1. reaction Rh(MeCp)(chd)* → Rh(cyclo[C(CH2)CHCHCHCH])(chd)* + H* on Rh(211) precovered with 7.3 CO per nm², 1.78 nm² cell, chd: 1,3-cyclohexadiene: RPBE//rev-vdW-DF2 (remark: the barrier may be too high, as the path starts above the reactants' lowest state) E_a,app (from the gas-phase reactant) 1.80 eV, transition-state destabilization relative to the clean surface, both energies referenced to the gas (positive = less stable) 1.29 eV
2. dissociation of adsorbed CH3OH into adsorbed CH3O and H on the Ir(211) surface precovered with 1.6 MeCp ligands per nm², 1.82 nm² cell: optB88-vdW//rev-vdW-DF2 (remark: the same calculation in rev-vdW-DF2 missed its lab check on clean surfaces' barriers; any barrier to entering the layer is left out) E_a,app (from the gas-phase reactant) -0.37 eV